{"formula": "(112̄0)-oriented rhombohedral Cd₂Zn₃S₃Se₂ surface", "sg": "R3m", "case": "8.0 Å film", "xc": "HSEsol", "E_vac − E_VBM [eV]": 6.50}
{"formula": "Ti6RuAlC4", "sg": "P-6m2", "case": "neutral C vacancy (site 2 of 2), 48-atom cell", "xc": "HSE12s", "density of electronic states g(E) within roughly 0.4 eV on either side of the Fermi level [states/eV per atom]": 0.329}
{"formula": "orthorhombic LaFeAl₄", "sg": "Pmma", "case": "point defect Cd(Al) (next to 6 Al, 2 Fe and 4 La), 1 in 16", "xc": "DFT-HSE06", "energy of substitution [eV]": 0.89}
{"formula": "NbNi2Al", "sg": "P4/mmm", "case": "(110) surface, 5.9 Å film", "xc": "DFT-r2SCAN", "workfunction [eV]": 4.40}
{"formula": "monoclinic Mg₃HfNi₈", "sg": "Cm", "case": "neutral point defect V(Ni) (site 2 of 4), 36-atom cell, from the pure elements", "xc": "BEEF-vdW", "remark": "doubtful: it includes the strain energy of another functional's geometry", "energy of formation [eV]": 1.35}
{"formula": "(101)-oriented tetragonal Ti₆CBi₂ surface", "sg": "I4/mmm", "case": "19.4 Å film", "xc": "DFT-HSE06", "remark": "doubtful: it includes the strain energy of another functional's geometry", "surface energy σ [J/m^2]": 1.16}
{"formula": "cubic V₂Pd", "sg": "Fd3̄m", "xc": "DFT-HSE06", "density of electronic states g(E) within roughly 0.4 eV on either side of the Fermi level [states/eV per atom]": 0.661}
{"formula": "orthorhombic GaAlNAs", "sg": "Pmn2₁", "xc": "DFT-r2SCAN", "lattice parameter a [Å]": 3.518, "lattice constant b [Å]": 7.297, "cell length c [Å]": 4.863}
{"formula": "LuAlO3", "sg": "Pm-3m", "xc": "AM05", "electron effective mass [m_0]": 0.44}
{"formula": "orthorhombic Cu₂PdSn", "sg": "Pmn2₁", "case": "neutral point defect Pd(Cu) (site 2 of 2), 32-atom cell", "xc": "DFT-r2SCAN", "density of electronic states g(E) within roughly 0.4 eV on either side of the Fermi level [states/eV per atom]": 0.345}
{"formula": "(110)-oriented Ga-III surface", "sg": "I4/mmm", "case": "6.0 Å film", "xc": "DFT-PBEsol", "workfunction [eV]": 4.53, "lab value": "Ga (Cmce): work function = 4.28 eV (clean surface in vacuum)"}
{"formula": "tetragonal HfPd₁₄Ag", "sg": "P4/mmm", "xc": "DFT (LDA)", "density of electronic states g(E) within roughly 0.4 eV on either side of the Fermi level [states/eV per atom]": 1.172}
{"formula": "stannite Cu2ZnSiTe4", "sg": "I-42m", "case": "Fe substituting for Si, 1 in 4", "xc": "r2SCAN+rVV10", "energy of substitution [eV]": 0.44}
{"formula": "tetragonal Fe₅SiGe₂", "sg": "I4/mmm", "xc": "DFT-PBEsol", "density of electronic states g(E) within roughly 0.4 eV on either side of the Fermi level [states/eV per atom]": 0.710, "degree of spin polarisation around E_F [%]": 24.86, "largest atomic spin magnetic moment [Bohr magnetons]": 2.490, "magnetocrystalline anisotropy energy (positive for an easy axis) [meV/atom]": 0.003, "magneto-crystalline anisotropy energy (MAE) per volume (positive values favour an easy axis) [MJ/m³]": 0.048, "element-resolved orbital moment for the most magnetic element [Bohr magnetons]": 0.000}
{"formula": "BaCaTe4", "sg": "P4/nbm", "case": "(100) surface, 3.4 Å film", "xc": "N12", "computed VBM–CBM gap [eV]": 0.79}
{"formula": "(001)-oriented monoclinic ThPo₂Br₂ surface", "sg": "C2/m", "case": "13.5 Å film", "xc": "DFT-PBEsol", "mean nearest-neighbour distance [Å]": 2.952, "distance between the top and bottom atomic planes of the slab [Å]": 11.44, "shortest interatomic distance d_min [Å]": 2.881}